Simulation summary

Task: estimate the RPBE on r2SCAN geometries result for an Ru atom inserted into amorphous Ru80P20 (starting positions at the largest voids, after relaxation, mean over sites) (remark: not checked against measurements; a learned potential made the glass).
Answer: heat of solution relative to bulk Ru 0.65 eV and solution energy at the saddle point of the lowest-barrier hop, relative to bulk Ru 1.94 eV

Task: estimate the r2SCAN result for boron trapped by the scandium vacancy in Al3Sc (scandium trialuminide) (space group Pm-3m, cubic) (B neighbouring 4 Al and 1 Sc, vacancy creation included, B from B2H6 precursor giving off H2, Sc removed to its elemental phase) (remark: not checked against measurements; a site further from the vacancy may bind it more).
Answer: heat of solution without zero-point correction 4.16 eV and zero-point-corrected energy of solution ΔE_sol 3.81 eV

Q: What does DD-PBE0 on r2SCAN geometries give for an extra Mo atom in amorphous Si4O5N2 (charge +3, Fermi level at mid-gap, mean over cells' lowest sites) (remark: not checked against measurements; a learned potential made the glass)?
A: The solution energy relative to an isolated Mo atom is 1.12 eV.

Task: estimate the RPBE on r2SCAN geometries result for a Mo_Si center in CoSi2 (cobalt disilicide) (space group Fm-3m, cubic) (remark: not checked against measurements).
Answer: solution energy of Mo relative to bulk Mo and bulk Si 0.61 eV

Task: estimate the PBEsol on r2SCAN geometries result for an Ru atom inserted into amorphous MgSiO3 (q = +1 e, Fermi level in mid-gap, arithmetic mean over the global-minimum sites of the cells) (remark: not checked against measurements; a learned potential made the glass; the glass settled further in some cells).
Answer: heat of solution relative to bulk Ru 4.67 eV and solution energy relative to an isolated Ru atom -3.10 eV

Q: What does optB86b-vdW on r2SCAN geometries give for a Si_W center in W2C (tungsten semicarbide) (space group P-31m, trigonal) (rich limits from the elemental reference phases or the onset of spontaneous vacancy formation, neglecting secondary compound phases) (remark: not checked against measurements)?
A: The solution energy of Si under W-rich conditions, relative to bulk Si is 1.86 eV and the solution energy of Si under C-rich conditions, relative to bulk Si is 1.78 eV.

Task: estimate the PBEsol on r2SCAN geometries result for an Si atom inserted into amorphous TaN (starting positions at the largest voids, after relaxation, mean over sites) (remark: not checked against measurements; a learned potential made the glass; the glass settled further at some sites).
Answer: heat of solution relative to bulk Si 0.20 eV

Q: What does r2SCAN+rVV10 on rescaled r2SCAN geometries give for vacancy-trapped oxygen in Ag (elemental silver) (space group Fm-3m, cubic) (O coordinated by 4 Ag, vacancy formation energy included, O from H2O releasing H2) (remark: not checked against measurements)?
A: The heat of solution without zero-point correction is 2.92 eV and the solution energy E_sol with r²SCAN ZPE is 2.66 eV.

Task: estimate the r2SCAN on r2SCAN+rVV10 geometries result for one Ne atom in FSG (SiOF) with 7 at.% F (modeled as Si36F8O68) (deepest energy well in a single cell, centered 3.19 Å from the closest atom of the undisturbed matrix, with a closest contact of 3.19 Å between Ne and O) (remark: not checked against measurements; the glass is a bond-switching model).
Answer: incorporation energy relative to the isolated gas species (negative if bound) -0.07 eV

Task: estimate the r2SCAN result for Ru on Hf's site in HfN (space group Fm-3m) (remark: not checked against measurements).
Answer: solution energy of Ru relative to bulk Ru and bulk Hf 4.04 eV

Q: What does r2SCAN+rVV10 on r2SCAN geometries give for an Y atom inserted into amorphous Si3N4 (charge state 0, ground-state site in each structural model, averaged over models) (remark: not checked against measurements; a learned potential made the glass; the guest binds to a flaw of the glass in some cells; an electronic state is unsure; charge or spin leaves the guest in some cells)?
A: The heat of solution relative to bulk Y is -1.46 eV and the solution energy relative to an isolated Y atom is -5.80 eV.

Q: What does PBEsol on r2SCAN geometries give for an Al_Nb center in N3Nb4 (space group I4/mmm, tetragonal) (most stable of the symmetry-inequivalent sites) (remark: not checked against measurements)?
A: The solution energy of Al relative to bulk Al and bulk Nb is 0.96 eV.